First-principles data

crystal & symmetry & method & remark & highest zone-center phonon frequency [cm-1] \\
\hline
Zr$_6$C$_2$O & P-31m & DFT (PBEsol) & without LO-TO splitting & 570 \\
Pb$_4$S$_2$SeTe & I-42m & DFT (PBEsol) & without LO-TO splitting & 189 \\